{"compound": "gas-phase ion-pair formation e⁻ + PCl2(OiPr) → PCl(OiPr)⁺ + Cl⁻ + e⁻", "method": "B2GP-PLYP-D3(BJ)//ωB97X-D3(BJ)", "remark": "not checked against measurements", "reaction threshold energy from thermochemistry at 0 K [eV]": 7.16}
{"compound": "single gas-phase pair of neutral Al and P atoms", "system": "lowest electronic state found, spin-unrestricted", "method": "scalar-relativistic LDA", "remark": "unlike r2SCAN's", "N↑ − N↓ at 0.125 Å separation": 2, "N↑ − N↓ at 0.4 Å separation": 2}
{"compound": "Si–Si bond-breaking reaction in H2O solution between the OH⁻ anion and the SiH-Si backbond of the H-saturated Si9 single-dimer cluster representing the Si(100) surface", "system": "3 further explicit waters, etchant at 1 mol/L, associative path", "method": "ωB97M-V/C-PCM//B3LYP-D4", "remark": "this method missed its lab check; the change with temperature is unreliable", "log10 of the Eyring rate constant per bond (s⁻¹) at 80 °C and 1 M etchant": 4.6}
{"compound": "breakdown of RhCl(CO)2* into RhCl(CO)* and CO* on an Rh(111) surface carrying a preadsorbed O layer of 9.9 atoms per nm²", "system": "1.01 nm² cell", "method": "harmonic transition-state theory on rev-vdW-DF2", "remark": "this method missed its lab check on clean surfaces' barriers; the layer rearranges into a higher form than its reference, and a lower one may exist; the search may have missed a lower arrangement of the layer; the barrier may be far too high, as the top wasn't joined to the reactant; no saddle, as the path falls straight to the products; may be too fast, as any rise to the separated fragments isn't counted", "log10 of the rate constant of the forward reaction in s⁻¹ at 200 °C": 1.6, "log10 of the rate constant of the forward reaction in s⁻¹ at 300 °C": 3.4, "log10 of the rate constant of the forward reaction in s⁻¹ at 400 °C": 4.8, "base-10 logarithm of the reaction probability per incident gas molecule at 300 °C, if not blocked by the layer": 0.0}
{"compound": "gas-phase dissociative electron attachment e⁻ + WPhF5 → WPhF4 + F⁻", "method": "B2GP-PLYP-D3(BJ)//ωB97X-D3(BJ)", "remark": "not checked against measurements", "reaction threshold energy from thermochemistry at 0 K [eV]": 0.74}
{"compound": "diamond cubic Si", "space_group": "Fd-3m", "system": "Al on Si's site next to As on Si's site, in its lowest form at each charge", "method": "DD-r2SCAN", "lowest principal value of the force dipole tensor at defect charge q = 0 (positive when it dilates the crystal) [eV]": 3.8, "middle principal value of the elastic dipole tensor P_ij at q = 0 (positive = expands the crystal) [eV]": 4.4, "largest principal value of the elastic dipole tensor in charge state 0 (positive for lattice expansion) [eV]": 4.4}
{"compound": "bare TiN(100)", "system": "intact adsorbed O3, coverage 0.86 per nm²", "method": "r2SCAN on r2SCAN+rVV10 geometries", "remark": "at best metastable, as a reacted form is lower", "work function of the adsorbate-covered surface [eV]": 3.78}
{"compound": "aqueous cleavage of the Si-O bond of Si(OSi(OH)3)F2-OSi(OH)3 (a cluster model of SiO2) by water", "system": "3 further explicit waters, in pure water, associative path", "method": "PBE0-D3(BJ)/SMD//B3LYP-D4", "remark": "this method missed its lab check; the change with temperature is unreliable", "log10 of the reaction rate per bond in 1/s from the Eyring equation for pure water at 80 °C": 6.1, "log10 of the reaction rate per bond in 1/s from the Eyring equation for pure water at 160 °C": 5.6}
{"compound": "the aqueous cleavage of the In-N bond of In(OH)2(H2O)-NHIn(OH)2(H2O) (a cluster model of InN) by H3PO4", "system": "3 further explicit waters, etchant at 1 mol/L, a path on which the metal first binds the new group", "method": "ωB97M-V/SMD//B3LYP-D4", "remark": "this method missed its lab check; includes the metal's uptake of water; the metal may hold too few waters; forms with a further bridge, which can be much lower, were left out", "ΔG_PC relative to isolated reactants (T = 25 °C) [kJ mol⁻¹]": -75.9}
{"compound": "bare Mo(110) slab", "system": "MoO2Cl2 adsorbed on a full inhibitor layer of aniline (bound by aniline → C6H6N* + ½ H2; 2.6 per nm²), less one molecule per cell,, 1.54 nm² cell, gas at 10 Pa", "method": "transition-state theory on r2SCAN+rVV10", "remark": "not checked against measurements; with estimated vibrations", "log₁₀ of the equilibrium fractional surface coverage of the undissociated molecule at 400 °C, reactions excluded": 0.0}
{"compound": "cubic iridium", "space_group": "Fm-3m", "system": "edge dislocations with b = 1/2⟨110⟩, Burgers vector 1/2⟨110⟩, line along ⟨112⟩, glide plane (111), dipole array with cores 24 Å apart", "method": "PBEsol", "remark": "not checked against measurements", "line energy of the dislocation, sum of core energy and elastic strain energy [eV/Å]": 2.194, "Kb²/4π [eV/Å]": 1.166, "dislocation formation volume per unit length [Å³/Å]": 3.6}
{"compound": "a free-standing (100) film of 10 cation layers cut from tetragonal (P42/nmc) Hf0.5Zr0.5O2", "system": "indexed on a 3.6 × 3.6 × 5.2 Å cell, Hf and Zr in alternate planes, bare", "method": "r2SCAN+rVV10", "remark": "not checked against measurements; it may have no barrier to the lower form; only metastable", "avg. cation Bader charge, cation layer no. 1 from surface, avg. of both faces [e]": 2.61, "avg. cation Bader charge, cation layer no. 2 from surface, avg. of both faces [e]": 2.65, "avg. cation Bader charge, cation layer no. 3 from surface, avg. of both faces [e]": 2.68, "avg. cation Bader charge, cation layer no. 4 from surface, avg. of both faces [e]": 2.68, "avg. cation Bader charge, cation layer no. 5 from surface, avg. of both faces [e]": 2.68}
{"compound": "5-atom Rh cluster on α-cristobalite SiO2(101) with 4.9 Cl per 100 Å²", "system": "lowest flat-lying form", "method": "r2SCAN+rVV10", "remark": "the flat form isn't level", "shortest Rh-Rh bond length in the cluster [Å]": 2.32, "d_min(Cl_surf) [Å]": 2.45, "Q_Bader of the cluster [e]": 0.07, "total Hirshfeld spin moment of the cluster [μB]": 5.1, "adhesion energy relative to the free cluster frozen in its supported geometry (positive = bound) [eV]": 1.52}
{"compound": "polar orthorhombic (Pca21) HfO2 with Ce on 9.38% of the cation sites", "system": "stress-free, one quasi-random Hf29Ce3O64 cell", "method": "LDA", "mean static dielectric constant at fixed strain": 23.2, "static relative permittivity ε_r along the long axis a at constant strain": 20.5, "low-frequency dielectric constant along [010], clamped cell": 25.1, "ε_cc(0) at fixed strain, c being the polar axis": 23.9}
{"compound": "a-InZnO (In:Zn = 1:1)", "system": "O atom (neighbours Zn at 1.92 Å (which has 4 O), Zn at 1.96 Å (4 O), Zn at 2.04 Å (5 O), In at 2.21 Å (5 O)), defect-free, quenched sample 4, 1 eV broadening, energy scale calibrated to ZnO's measured peak", "method": "r2SCAN with half a core hole", "remark": "such values missed their lab check; a learned potential made the glass", "E_onset (O K-edge, σ = 0.25 Mb) [eV]": 531.44, "O K-edge XAS centroid (528–548 eV) [eV]": 538.88, "1st peak energy in O K-XANES (of 3 peaks) [eV]": 534.3, "O K-edge NEXAFS peak energy (2nd peak out of 3) [eV]": 536.8, "energy position of peak 3 of 3 in the O K-edge absorption spectrum [eV]": 541.3}
{"compound": "monoclinic IGZO", "space_group": "P2/m", "system": "zinc vacancy defect, with its cations ordered, net spin 0 μB at charge 0 and 1 μB at charge -1, in a metastable form at charge 0", "method": "HISS", "remark": "one charge is never the lowest (negative U); may be a broken-symmetry spin state; the carrier changes its orbital on the way; other motions may carry the capture; such barriers missed their lab check, and real ones can be far lower", "electron capture barrier from Marcus theory (initial charge state 0) [eV]": 0.46}